| Formula | Space group | Method | Remark | Result |
|---|---|---|---|---|
| ZrGa₂Ge | Cmcm, orthorhombic | r²SCAN | - | signed distance to the hull of all other phases (positive above) 31 meV per atom; N(EF) 0.26 per eV per atom |
| In₃Al₇Sb₁₀ | C222, orthorhombic | r2SCAN+rVV10 | - | signed distance to the hull of all other phases (positive above) 2 meV per atom |
| BeAl15Hf7AsO40 | P1 | r2SCAN0 | - | signed distance to the hull of all other phases (positive above) 115 meV per atom |
| LiCa3CoO6 | R-3c | r²SCAN | - | signed distance to the hull of all other phases (positive above) 3 meV per atom |
| ZrIr₂Pd₂ | Cmmm, orthorhombic | r²SCAN | with spin-orbit coupling | signed distance to the hull of all other phases (positive above) 32 meV per atom |
| ScTi₃Sn₇SbO₁₆ | C2/m, monoclinic | r²SCAN | - | signed distance to the hull of all other phases (positive above) 45 meV per atom |
| Pd₅IrTe₄ | C2, monoclinic | r²SCAN | with spin-orbit coupling | signed distance to the hull of all other phases (positive above) 51 meV per atom |
| BiNbO₄ | C2/c, monoclinic | r²SCAN | with spin-orbit coupling | signed distance to the hull of all other phases (positive above) 32 meV per atom |
| Hf₁₅Ti₄C₁₆As₄ | R3̄m, rhombohedral | r2SCAN+rVV10 | - | signed distance to the hull of all other phases (positive above) 34 meV per atom; N(EF) 0.26 per eV per atom |
| Zr₂Au₂C | P3̄m1, trigonal | r²SCAN | with spin-orbit coupling | signed distance to the hull of all other phases (positive above) 122 meV per atom |
| GdCu₁₈In₉Ga₈O₃₆ | P3m1, trigonal | r²SCAN | - | signed distance to the hull of all other phases (positive above) 61 meV per atom |
| HfSnO4 | P21212 | r2SCAN+rVV10 | - | signed distance to the hull of all other phases (positive above) 40 meV per atom |
| LiLa₂CoO₆ | P2₁/c, monoclinic | r²SCAN | - | signed distance to the hull of all other phases (positive above) -9 meV per atom |
| MnSc₄AlNb₆O₂₄ | P1̄, triclinic | r²SCAN | - | signed distance to the hull of all other phases (positive above) 16 meV per atom |
| TaNi₅PoSe | Cmmm, orthorhombic | r2SCAN+rVV10 | with spin-orbit coupling | signed distance to the hull of all other phases (positive above) 32 meV per atom |
| Hg₃CrO₅ | P3, trigonal | r²SCAN | - | signed distance to the hull of all other phases (positive above) 63 meV per atom |
| Na₂Th₈(CN₂)₅N₈ | R3̄m, rhombohedral | r²SCAN | - | signed distance to the hull of all other phases (positive above) 5 meV per atom |
| SrBiAlTiO₆ | R3, rhombohedral | r²SCAN | - | signed distance to the hull of all other phases (positive above) 30 meV per atom |
| RhO₂ | Pnma, orthorhombic | r2SCAN+rVV10 | - | signed distance to the hull of all other phases (positive above) 88 meV per atom; N(EF) 0.16 per eV per atom |
| Hf2TiO6 | Cc | r²SCAN | - | signed distance to the hull of all other phases (positive above) 38 meV per atom |
| HfAl₄C₄ | R3̄m, rhombohedral | r²SCAN | - | signed distance to the hull of all other phases (positive above) 28 meV per atom |
| Cu2Ti3O7 | P-1 | r²SCAN | - | signed distance to the hull of all other phases (positive above) 38 meV per atom |
| TiNiRh₂ | Cmcm, orthorhombic | r²SCAN | - | signed distance to the hull of all other phases (positive above) 30 meV per atom |
| Zr₁₄O₃N₁₃ | Pm, monoclinic | PBEsol | - | signed distance to the hull of all other phases (positive above) 65 meV per atom; N(EF) 0.17 per eV per atom |
| TaS2Br2 | Fddd | r²SCAN | with spin-orbit coupling | signed distance to the hull of all other phases (positive above) 42 meV per atom |
| Zn9B2N8 | P213 | r²SCAN | - | signed distance to the hull of all other phases (positive above) 196 meV per atom |
| PdCr2O6 | P2/m | r²SCAN | - | signed distance to the hull of all other phases (positive above) 35 meV per atom; N(EF) 0.21 per eV per atom |
| Ag7Po6 | Pmm2 | r²SCAN | with spin-orbit coupling | signed distance to the hull of all other phases (positive above) 50 meV per atom |
| CrPt4Ga2 | Ibam | r²SCAN | - | signed distance to the hull of all other phases (positive above) 107 meV per atom; N(EF) 0.31 per eV per atom |
| Rb3Ca2F7 | I4/mmm | r2SCAN+rVV10 | - | signed distance to the hull of all other phases (positive above) 5 meV per atom |
| CuCo₂O₃(OH) | P2₁/m, monoclinic | r2SCAN+U | - | signed distance to the hull of all other phases (positive above) 18 meV per atom |
| CsRbTlAlO4 | I-4 | r²SCAN | - | signed distance to the hull of all other phases (positive above) 60 meV per atom |